DFT results

ordered Mg$_{0.5}$Zn$_{0.5}$O (space group C2/m), point defect Au$_{\mathrm{Zn}}$ (site 2 of 2), 1 in 6 / r²SCAN / total spin moment m$_{s}$ of the cell: 1 μ_B / maximum atom-resolved spin moment: 0.467 μ_B
ZrVF6 (space group I4/mmm), neutral Zr-on-V antisite, 32-atom cell / PBEsol / total spin moment m$_{s}$ of the cell: 1 μ_B / maximum atom-resolved spin moment: 2.046 μ_B
Ge$_{2}$HfN$_{4}$ (space group R3m), point defect Va$_{\mathrm{Hf}}$[0] (4-fold site), 28-atom cell / PBEsol (remark: doubtful: the moment doesn't fit the electron count, so bands are partly filled on this k-mesh) / total spin moment m$_{s}$ of the cell: 2.157 μ_B / maximum atom-resolved spin moment: 0.248 μ_B
MgGeO$_{3}$ (magnesium metagermanate) (space group R32), point defect Va$_{\mathrm{Ge}}$[0], 40-atom cell / PBE / total spin moment m$_{s}$ of the cell: 4 μ_B / maximum atom-resolved spin moment: 0.466 μ_B